Relaxed structures from a DFT study of the reaction Si3H8* → SiH3SiH2SiH2* + H* on Si-terminated C54-TiSi2(111) precovered with 8.8 Br per nm²

They can include metastable forms and reference structures, such as a clean host or a free molecule. Learned potentials proposed many of the starting structures, and made any amorphous part.

A slab (Br12Si48Ti24), relaxed in rev-vdW-DF2 with the first 30 atoms held:
84
Lattice="11.8869 0 0 -3.2621 11.4608 0 0 0 27.5" pbc="T T F"
Si 0.07 2.651 6
Si 6.014 2.651 6
Si 2.945 6.471 6
Si 8.889 6.471 6
Si -0.123 10.292 6
Si 5.82 10.292 6
Si 3.042 1.896 6.934
Si 8.986 1.896 6.934
Si -0.026 5.716 6.934
Si 5.917 5.716 6.934
Si 2.849 9.536 6.934
Si 8.792 9.536 6.934
Ti 5.072 0.384 7.256
Ti 11.016 0.384 7.256
Ti 2.004 4.204 7.256
Ti 7.947 4.204 7.256
Ti -1.065 8.024 7.256
Ti 4.879 8.024 7.256
Ti -0.968 3.448 8.19
Ti 4.975 3.448 8.19
Ti 1.907 7.269 8.19
Ti 7.85 7.269 8.19
Ti -1.162 11.089 8.19
Ti 4.782 11.089 8.19
Si 1.062 1.936 8.512
Si 7.005 1.936 8.512
Si 3.937 5.757 8.512
Si 9.88 5.757 8.512
Si 0.868 9.577 8.512
Si 6.812 9.577 8.512
Si 9.956 1.23 9.397
Si 6.9 5.032 9.446
Si -2.177 8.856 9.442
Si 4.004 1.25 9.461
Si 0.929 5.004 9.457
Si 3.748 8.849 9.475
Si 8.857 3.433 9.685
Si -0.189 7.296 9.718
Si 5.758 7.293 9.721
Si 2.688 11.147 9.694
Si 8.655 11.137 9.663
Si 2.972 3.451 9.801
Si 5.798 10.348 10.472
Si -0.156 10.396 10.533
Si 5.955 2.637 10.625
Si -0.069 2.685 10.63
Si 8.772 6.522 10.598
Si 2.848 6.489 10.658
Ti 8.016 1.128 11.009
Ti -1.15 4.982 11.047
Ti 4.894 5.02 11.021
Ti 2.011 1.189 11.138
Ti 1.799 8.826 11.218
Ti 7.773 8.798 11.17
Ti 10.874 0.329 11.906
Ti 4.925 0.504 11.946
Ti 1.75 4.119 11.878
Ti 7.832 4.16 11.883
Ti -1.174 7.967 12.025
Ti 4.74 7.958 12.039
Si -2.127 10.394 11.989
Si 9.857 2.642 12.116
Si 0.828 6.429 12.106
Si 3.675 10.431 12.085
Si 6.762 6.428 12.194
Si 5.314 3.166 12.795
Si 5.932 10.17 12.819
Si 0.519 1.814 13.117
Si 0.032 10.237 13.108
Si 3.195 2.185 13.238
Si 3.61 4.813 13.304
Si 9.243 5.731 13.262
Br 2.78 8.164 13.626
Br 8.76 8.195 13.677
Br 6.254 0.102 14.218
Br 0.297 3.789 14.246
Br 6.993 3.411 14.348
Br 0 7.001 14.311
Br 5.87 7.246 14.391
Br 11.577 0.239 14.724
Br -0.092 10.048 15.409
Br 3.067 1.888 15.483
Br 3.49 5.258 15.528
Br 9.275 5.381 15.564
